1. one Na atom on free-standing monolayer 1H-MoS2 with a 21.8° tilt boundary of pentagons and heptagons, with Mo-Mo bonds, where it lands, in a periodic sheet of 120 atoms: HSE06+rVV10 on r2SCAN+rVV10 geometries (remark: the cell has a second, opposite boundary) highest occupied molecular orbital (HOMO) energy with respect to the vacuum on the atom's side of the sheet -5.47 eV, absolute LUMO level on the vacuum scale, atom side -4.81 eV
2. single Co atom on unsupported monolayer hexagonal BN with a one-ring, six-atom pore, adatom at its adsorption site, supercell with 66 sheet atoms: r2SCAN+rVV10 highest occupied molecular orbital (HOMO) energy with respect to the vacuum on the atom's side of the sheet -5.09 eV, absolute LUMO level on the vacuum scale, atom side -3.74 eV
3. Pt adatom on free-standing 1H-MoSe2 monolayer with a Mo monovacancy, adatom at its adsorption site, supercell with 80 sheet atoms: HSE06+rVV10 on r2SCAN+rVV10 geometries highest occupied molecular orbital (HOMO) energy with respect to the vacuum on the atom's side of the sheet -5.46 eV, absolute LUMO level on the vacuum scale, atom side -4.38 eV
4. single V adatom on freestanding single-layer h-BN with an B-centred tetravacancy (central B and its three neighbours removed), adatom at its adsorption site, supercell with 68 sheet atoms: r2SCAN+rVV10 highest occupied molecular orbital (HOMO) energy with respect to the vacuum on the atom's side of the sheet -3.50 eV, absolute LUMO level on the vacuum scale, atom side -2.52 eV
5. single Rh adatom on freestanding single-layer h-BN with an B-centred tetravacancy (central B and its three neighbours removed), adatom at its adsorption site, supercell with 68 sheet atoms: r2SCAN+rVV10 highest occupied molecular orbital (HOMO) energy with respect to the vacuum on the atom's side of the sheet -4.54 eV, absolute LUMO level on the vacuum scale, atom side -3.55 eV
6. one vanadium atom on free-standing monolayer 1H-WS2 with a vacancy of one tungsten and all its six sulfur neighbours, adatom at its adsorption site, supercell with 74 sheet atoms: r2SCAN+rVV10 highest occupied molecular orbital (HOMO) energy with respect to the vacuum on the atom's side of the sheet -5.73 eV, absolute LUMO level on the vacuum scale, atom side -5.46 eV
7. Nb adatom on freestanding h-BN monolayer with a one-ring, six-atom pore, 6 rim atoms each bonded to one H, adatom at its adsorption site, supercell with 72 sheet atoms: HSE06+rVV10 on r2SCAN+rVV10 geometries highest occupied molecular orbital (HOMO) energy with respect to the vacuum on the atom's side of the sheet -4.06 eV, absolute LUMO level on the vacuum scale, atom side -2.19 eV
8. one Co atom on free-standing monolayer 1H-MoTe2 with one Mo vacancy, where it lands, in a periodic sheet of 62 atoms: HSE06+rVV10 on r2SCAN+rVV10 geometries highest occupied molecular orbital (HOMO) energy with respect to the vacuum on the atom's side of the sheet -5.03 eV, absolute LUMO level on the vacuum scale, atom side -4.30 eV
9. single Al atom on suspended pristine single-layer 1H-MoS2, 4% biaxial tension applied, adatom at its adsorption site, supercell with 81 sheet atoms: r2SCAN+rVV10 (remark: the spin state depends on the k-mesh) highest occupied molecular orbital (HOMO) energy with respect to the vacuum on the atom's side of the sheet -4.94 eV, absolute LUMO level on the vacuum scale, atom side -4.83 eV
10. one Zn atom on free-standing monolayer 1T-HfS2 with two S vacancies, one in each face and as close as they can be, where it lands, in a periodic sheet of 46 atoms: HSE06+rVV10 on r2SCAN+rVV10 geometries (remark: the spin state depends on the k-mesh) highest occupied molecular orbital (HOMO) energy with respect to the vacuum on the atom's side of the sheet -4.96 eV, absolute LUMO level on the vacuum scale, atom side -4.65 eV
11. free-standing monolayer 1H-MoTe2 with two Te vacancies, one in each face and as close as they can be, supercell containing 61 atoms, periodic in-plane: r2SCAN+rVV10 absolute HOMO level on the vacuum scale -5.10 eV, E_LUMO vs. vacuum -4.03 eV
12. one Mn adatom on free-standing monolayer h-BN with a Stone-Wales defect, where the adatom comes to rest from above, 2D periodic sheet model with 72 atoms: r2SCAN+rVV10 (remark: the atom heals the defect) highest occupied molecular orbital (HOMO) energy with respect to the vacuum on the atom's side of the sheet -3.90 eV, absolute LUMO level on the vacuum scale, atom side -2.26 eV
13. one iron atom on an unsupported, defect-free monolayer of 1T-HfS2, adatom at its adsorption site, supercell with 48 sheet atoms: HSE06+rVV10 on r2SCAN+rVV10 geometries highest occupied molecular orbital (HOMO) energy with respect to the vacuum on the atom's side of the sheet -5.68 eV, absolute LUMO level on the vacuum scale, atom side -4.65 eV
14. one In atom on free-standing pristine monolayer 1H-MoTe2, where it lands, in a periodic sheet of 63 atoms: HSE06+rVV10 on r2SCAN+rVV10 geometries highest occupied molecular orbital (HOMO) energy with respect to the vacuum on the atom's side of the sheet -4.00 eV, absolute LUMO level on the vacuum scale, atom side -3.48 eV
15. one chromium atom on an unsupported 1T-HfS2 monolayer with two sulfur vacancies, one on each side, at the closest possible distance, adatom at its adsorption site, supercell with 46 sheet atoms: r2SCAN+rVV10 highest occupied molecular orbital (HOMO) energy with respect to the vacuum on the atom's side of the sheet -4.85 eV, absolute LUMO level on the vacuum scale, atom side -4.74 eV
16. single Rh atom on suspended pristine single-layer 1H-MoS2, 2% biaxial tension applied, adatom at its adsorption site, supercell with 81 sheet atoms: r2SCAN+rVV10 highest occupied molecular orbital (HOMO) energy with respect to the vacuum on the atom's side of the sheet -5.48 eV, absolute LUMO level on the vacuum scale, atom side -5.12 eV
17. single Pt atom on Se-deficient freestanding monolayer GaSe, one Se atom removed from the top surface, where the adatom comes to rest from above, 2D periodic sheet model with 63 atoms: HSE06+rVV10 on r2SCAN+rVV10 geometries highest occupied molecular orbital (HOMO) energy with respect to the vacuum on the atom's side of the sheet -6.31 eV, absolute LUMO level on the vacuum scale, atom side -3.42 eV
18. Au adatom on a free-standing 1T-PtSe2 monolayer containing a single top-layer Se vacancy, where the adatom comes to rest from above, 2D periodic sheet model with 47 atoms: r2SCAN+rVV10 highest occupied molecular orbital (HOMO) energy with respect to the vacuum on the atom's side of the sheet -4.69 eV, absolute LUMO level on the vacuum scale, atom side -4.46 eV
19. Ir adatom on a free-standing 1T-HfS2 monolayer containing a single top-layer S vacancy, where the adatom comes to rest from above, 2D periodic sheet model with 47 atoms: HSE06+rVV10 on r2SCAN+rVV10 geometries highest occupied molecular orbital (HOMO) energy with respect to the vacuum on the atom's side of the sheet -6.95 eV, absolute LUMO level on the vacuum scale, atom side -5.73 eV
20. one Mn atom on free-standing monolayer 1T-HfS2 with two S vacancies, one in each face and as close as they can be, where it lands, in a periodic sheet of 46 atoms: r2SCAN+rVV10 highest occupied molecular orbital (HOMO) energy with respect to the vacuum on the atom's side of the sheet -4.86 eV, absolute LUMO level on the vacuum scale, atom side -4.75 eV
21. one cesium atom on an unsupported, defect-free monolayer of 1T-HfS2, adatom at its adsorption site, supercell with 48 sheet atoms: r2SCAN+rVV10 (remark: the spin state depends on the k-mesh) highest occupied molecular orbital (HOMO) energy with respect to the vacuum on the atom's side of the sheet -3.70 eV, absolute LUMO level on the vacuum scale, atom side -3.63 eV
22. one Mn atom on a substrate-free 1H-WSe2 single layer with an isolated Se vacancy in the upper atomic plane of Se, where the adatom comes to rest from above, 2D periodic sheet model with 80 atoms: HSE06+rVV10 on r2SCAN+rVV10 geometries highest occupied molecular orbital (HOMO) energy with respect to the vacuum on the atom's side of the sheet -5.31 eV, absolute LUMO level on the vacuum scale, atom side -3.67 eV
23. Sb adatom on a free-standing 1T-SnS2 monolayer containing a single top-layer S vacancy, where the adatom comes to rest from above, 2D periodic sheet model with 47 atoms: HSE06+rVV10 on r2SCAN+rVV10 geometries highest occupied molecular orbital (HOMO) energy with respect to the vacuum on the atom's side of the sheet -6.46 eV, absolute LUMO level on the vacuum scale, atom side -5.47 eV
24. single Ni atom on suspended pristine single-layer 1H-WSe2, 2% biaxial tension applied, adatom at its adsorption site, supercell with 81 sheet atoms: r2SCAN+rVV10 highest occupied molecular orbital (HOMO) energy with respect to the vacuum on the atom's side of the sheet -5.40 eV, absolute LUMO level on the vacuum scale, atom side -4.02 eV